crystal; symmetry; case; method; result
HfIn3N4; Pm-3m; +1.6% biaxial strain in the (110) plane, other dimensions held; DFT-LDA; density of states within about 0.2 eV of the Fermi level 0.270 states/eV per atom
Cs2LiAgThO4; Cm; -; hybrid DFT (HSE06); calculated band gap 3.74 eV